Calculated properties

According to DFT-PBEsol, the band of the torsion of OH bonded to Hf (mixed with the motion of the slab's own bonds; one mode per cell) at the reacting site before the step O-H* + SiH3(NSi2H6) → O-SiH3* + disilazane on hydroxylated monoclinic HfO₂(1̄11) slab carrying 2.3 bridging and 2.3 terminal OH groups per square nanometer (slab model with a cell area of 1.3 nm²) (remark: such values missed their lab check in r2SCAN+rVV10; less sure, as it couples to atoms that were held) has a harmonic frequency of 553 cm^-1. At the DFT-r2SCAN level, an O atom (bonded to 1 In and 2 Ga; 3.38 Å from the defect) at an O vacancy (charge +2; the missing O was bonded to 2 Ga and 1 Zn; nearest metals Zn at 2.1 Å, Ga at 2.4 Å, Zn at 2.9 Å, Ga at 2.9 Å and In at 3.1 Å) in amorphous InGaZnO₄ (remark: such values missed their lab check; a learned potential made the glass) shows a ¹⁷O NMR quadrupolar coupling parameter C_Q of 5.51 MHz and an asymmetry parameter η of the electric field gradient tensor of 0.42. At the ωB97X-D3(BJ) level, gaseous WH2(CH3)4 shows a μ of 1.91 D. At the HSE06-D3(BJ) on r2SCAN+rVV10 geometries level, one N atom on free-standing graphene with a divacancy rebuilt as three pentagons and three heptagons (remark: barely checked against measurements) shows a binding energy Eb at the lowest-energy site (with respect to the isolated atom, positive for binding) of 3.96 eV, an adsorption energy vs ½ N₂ at the lowest-energy site of 0.91 eV and an energy of the most stable site referenced to the pristine-sheet adatom of -3.55 eV. According to DFT-PBEsol, Ru (space group Fm3̄m) (relaxed [100] tensile loading at a fixed hydrostatic pressure of 8 GPa, with the pressurized crystal as the stress and strain reference) has a true axial stress σt under 1% tensile strain of 3.63 GPa, a true axial stress σt under 2.5% tensile strain of 8.99 GPa, a true axial stress σt under 5% tensile strain of 18.4 GPa and a true axial stress σt under 7.5% tensile strain of 27.4 GPa. At the rev-vdW-DF2 level, Al(Me-amd)I2/NiAl(100) (Al-terminated) (Me-amd: N,N'-dimethylacetamidinate) (remark: this method missed its lab check on binding energies; a bond is so stretched that an adsorbate may be little more than its pieces) shows a harmonic ΔG_ads at 200 °C, 10 Pa of -2.00 eV, a harmonic ΔG_ads at 300 °C, 10 Pa of -1.65 eV and a harmonic ΔG_ads at 400 °C, 10 Pa of -1.30 eV. At the r2SCAN+rVV10 level, the rearranged hydroxylated (OH-terminated) hexagonal La₂O₃(0001) surface at an adsorbed HCl coverage of 6.7 nm⁻² (in-plane supercell area: 1.20 nm2) (remark: a rebuilt layer, which a real surface needn't reach) shows a vacuum level offset between the modified and unmodified surfaces (modified minus unmodified), referenced to the bulk-like region of the slab of 2.05 eV. At the rev-vdW-DF2//r2SCAN+rVV10 level, the removal of one surface atom as ZrF4(g) on initially clean ZrN(100) after adsorption of 7.2 F atoms per nm² (in-plane supercell area: 0.84 nm2) (remark: not checked against measurements; an upper bound) shows an energy cost of removal at the easiest site found, with any ligands abstracted from the surface of 3.94 eV. According to PBEsol on HSE06 geometries, In on Sn's site in rutile SnO2 (space group P42/mnm) (charge +1, spin 1, about C2v symmetry, nucleus: Sn with 6 O at 2.05 to 2.08 Å, 3.64 Å from the atom with the most spin, mean of 4 alike) (remark: not a gapped ground state in this method; the isotropic part lacks core polarization) has an isotropic ¹¹⁹Sn hyperfine coupling constant A_iso of 18.4 MHz and an axial component b of the tin-119 hyperfine tensor (A∥ = A_iso + 2b) of -0.43 MHz. According to r2SCAN on HSE06 geometries, the (Ca_Al + Ca_Al) complex in wurtzite AlN (space group P6₃mc) (charge +1, spin 3/2, about C1 symmetry, nucleus: N with 2 Al at 1.85 to 1.86 Å and 2 Ca at 2.22 to 2.28 Å, with the most spin) (remark: the ground state is unsure; in a test radical the isotropic part was over 25% off the all-electron value) has an isotropic part of the nitrogen-14 hyperfine tensor of 12.5 MHz and a dipolar hyperfine coupling T of ¹⁴N (A∥ = A_iso + 2T) of 11.5 MHz. At the HSE06 on r2SCAN+rVV10 geometries level, polar orthorhombic HfO₂ with Ti substituting for 12.5% of the cations (biaxially strained (-2%) (111) film, single Hf₂₈Ti₄O₆₄ SQS, coherent polarization reversal by exchange of the polar and nonpolar spacer layers) (remark: not checked against measurements) shows a ferroelectric switching barrier of 29.8 meV per formula unit. At the optB88-vdW on rev-vdW-DF2 geometries level, an ordered monolayer of the carboxylic acid C13H26O2 (R-COOH → RCOO* + ½ H2, R = dodecyl) on adsorbate-free Ni(111) surface (grafting density 5.5 molecules/nm², 2 per simulation cell) (remark: not checked against measurements) shows a grafting energy per molecule from the vapour onto the ungrafted surface (favourable when negative) of -2.30 eV. At the r2SCAN+rVV10 level, Hf₀.₅Zr₀.₅O₂ (polar orthorhombic Pca2₁) doped with Ba on 6.25% of the cation sublattice and charge-balanced by vacancies on 3.12% of O sites (Hf₁₅Zr₁₅Ba₂O₆₂ SQS supercell, one configuration, matched to the polar phase's (111) plane at -2% biaxial strain, own lowest-energy orientation) shows an effective coordination number (ECN) of Ba of 6.8, a mean bond length at Ba sites of 2.591 angstrom, an effective coordination number (ECN) of Hf of 6.6, a mean bond length at Hf sites of 2.112 angstrom, an effective coordination number (ECN) of Zr of 6.4 and a mean bond length at Zr sites of 2.125 angstrom. At the DFT-HSE06 level, Al adatom (on S face) on free-standing Janus 2H-WSSe monolayer shows a favoured charge state q for EF in the middle of the gap of 1 e, a highest stable charge state of 1 e and a lowest accessible stable charge state q of 0.00 e. At the rev-vdW-DF2//r2SCAN+rVV10 level, the reaction Ga(CF3COO)* + 2 F* → Ga vacancy + GaF2(CF3COO)(g) at a top Ga atom (originally bonded to 3 F and 2 O) on fluorinated beta-Ga₂O₃(010), 11.6 F/nm² (in-plane supercell area: 1.37 nm2) (remark: not checked against measurements; the surface is metastable, as it has a lower form) shows an energy to desorb the etch product of 4.54 eV. According to HSE06 on r2SCAN geometries, a Zn atom (neighbours O at 1.88, 1.91 and 2.01 Å; H at 1.93 Å; nearest metal In at 3.14 Å; 1.93 Å from the defect) at an O vacancy holding one H (charge +1; as H on metal; the missing O was bonded to 3 In and 1 Zn; nearest metals Zn at 2.0 Å, In at 2.1 Å, In at 2.2 Å, In at 2.8 Å and In at 3.5 Å) in amorphous In-Zn oxide (In:Zn = 2:1) (remark: such values missed their lab check; a learned potential made the glass; the sign means little, as η is near 1) has a ⁶⁷Zn NQCC (C_Q) of 34.7 MHz and an asymmetry parameter η of the electric field gradient tensor of 0.99.